H diffusion in bulk Mo | PBEsol (remark: the same calculation in r2SCAN missed its lab check) | sum of migration energy and any defect formation energy 0.16 eV